First-principles data

rev-vdW-DF2 gives *CH3C(CH)CH2 + *O → *CH3C(CH)CH + *OH on Mo(321) (remark: this method missed its lab check) an activation barrier from the separately adsorbed reactants of 0.98 eV.
RPBE//rev-vdW-DF2 gives the reaction Ru(EtCp)* + H* → Ru* + EtCpH* on Ru(10-15) (EtCpH: 1-ethylcyclopentadiene) (remark: the saddle is only one stage's, and another may be higher; DFT didn't follow the whole path) an activation barrier from the separately adsorbed reactants of 1.79 eV.
optB88-vdW//rev-vdW-DF2 predicts that the reaction Rh(acac)(CO)2* + H* → Rh(CO)2* + Hacac* on Rh(111) precovered with 10.2 H per nm² (1.57 nm² cell, Hacac: acetylacetone (enol), acac: acetylacetonate) (remark: the same calculation in rev-vdW-DF2 missed its lab check on clean surfaces' barriers; the barrier may be too low, as DFT didn't follow the whole path; DFT didn't follow the whole path) has an activation barrier from the separately adsorbed reactants of 1.73 eV.
optB88-vdW//rev-vdW-DF2 gives the reaction Ir(CH2CHCH2)3* + O* → Ir(CH2CHCH2)2(CH2CHCH)* + OH* on Ir(111) (remark: the same calculation in rev-vdW-DF2 missed its lab check) an activation barrier from the separately adsorbed reactants of 0.91 eV.
optB88-vdW//rev-vdW-DF2 predicts that NH3* + O* → NH2* + OH* on NiSi(111) (Ni/Si termination) (remark: the same calculation in rev-vdW-DF2 missed its lab check) has an activation barrier from the separately adsorbed reactants of 0.62 eV.
RPBE//rev-vdW-DF2 predicts that the reaction WO2Cl2* + H* → WO2Cl* + HCl* on Si-terminated tetragonal WSi2(112) has an activation barrier from the separately adsorbed reactants of 1.88 eV.
optB88-vdW//rev-vdW-DF2 gives the reaction Ti(CH3CH(CH3)O)2* + H* → Ti(CH3CH(CH3)O)* + CH3CH(CH3)OH* on N/Ti-terminated TiN(100) (remark: the same calculation in rev-vdW-DF2 missed its lab check) an activation barrier from the separately adsorbed reactants of 2.46 eV.
rev-vdW-DF2 predicts that the reaction SiH4* + F* → SiH3* + HF* on Si-terminated hexagonal MoSi2(10-11) (remark: this method missed its lab check) has an activation barrier from the separately adsorbed reactants of 1.65 eV.
RPBE//rev-vdW-DF2 gives the reaction CoCl2* + BH2* → CoCl* + BH2Cl* on Co(0001) (remark: the saddle is only one stage's, and another may be higher; DFT didn't follow the whole path) an activation barrier from the separately adsorbed reactants of 0.51 eV.
optB88-vdW//rev-vdW-DF2 predicts that the reaction Al(CH3)2BrCl* + ScBr2* → Al(CH3)BrCl* + Sc(CH3)Br2* on the Al/Sc-terminated Al3Sc(111) surface (remark: the same calculation in rev-vdW-DF2 missed its lab check; the saddle is only one stage's, and another may be higher; DFT didn't follow the whole path) has an activation barrier from the separately adsorbed reactants of 0.96 eV.
optB88-vdW//rev-vdW-DF2 gives the surface reaction RuCl4(ads) + SiCl3(ads) → RuCl3(ads) + SiCl4(ads) on the Ru/Si-terminated (110) surface of CsCl-type RuSi (remark: the same calculation in rev-vdW-DF2 missed its lab check; the barrier may be too low, as DFT didn't follow the whole path; only an estimate, as no saddle converged) an activation barrier from the separately adsorbed reactants of 1.34 eV.
rev-vdW-DF2 predicts that the elementary step TiBr2* + H* → TiBr* + HBr* on C49-phase TiSi2(021) with Si termination (axis order a < c < b) (remark: this method missed its lab check) has an activation barrier from the separately adsorbed reactants of 1.54 eV.
RPBE//rev-vdW-DF2 gives the reaction MoF6* + H* → MoF5* + HF* on Mo/N-terminated β-Mo2N(001) (remark: the saddle has no imaginary mode on a rigid slab; a lower path, on which other bonds change too, may exist) an activation barrier from the separately adsorbed reactants of 1.28 eV.
RPBE//rev-vdW-DF2 gives the reaction Al(CH3CH(CH2)CH3)3F* + TaF4* → Al(CH3CH(CH2)CH3)2F* + Ta(CH3CH(CH2)CH3)F4* on Al-terminated Al3Ta(110) (remark: the barrier may be too low, as DFT didn't follow the whole path) an activation barrier from the separately adsorbed reactants of 1.51 eV.
rev-vdW-DF2 gives *CH3C(CH2)NC + *O → *CH3C(CH)NC + *OH on Ni(111) (remark: this method missed its lab check) an activation barrier from the separately adsorbed reactants of 1.09 eV.
optB88-vdW//rev-vdW-DF2 predicts that the reaction Al(C2H5)2* + IrF6* → Al(C2H5)2F* + IrF5* on the Al/Ir-terminated IrAl(110) surface (remark: the same calculation in rev-vdW-DF2 missed its lab check; the surface itself rearranges) has an activation barrier from the separately adsorbed reactants of 0.26 eV.